Computed values

formula; case; theory; remark; energy change on moving a substitutional solute atom from bulk WSi2 to the TaN fracture surface [eV]
substitutional P on Si sites at the WSi2(110)/TaN(0001) interface (tetragonal WSi2, Ta-terminated WC-type TaN); 1 solute per 0.71 nm², 4:9 surface unit cell match, twist angle 0.2°, TaN strain 3.1% and 2.3%; r2SCAN meta-GGA; "not checked against measurements; an idealized interface, with no sites tried inside the TaN; the host has moments that may be an artifact; the conductor would break within itself first"; -2.05